DFT results

Within DFT (r2SCAN), the recoil ejection of O from the surface of initially bare Ru(10-10), then modified (added O: 17.4 per nm²) (kick along the outward normal to the O atom, which has 2 O-Ru bonds to the surface and is outermost, 0.92 nm² cell at 0 K) is found to have a mean length of its O-Ru bonds to the surface before the kick of 1.85 Å, a Bader effective charge of the struck oxygen atom before momentum transfer of -0.75 e and an average QTAIM charge of the Ru atoms directly bonded to it before the impulse of 1.27 e.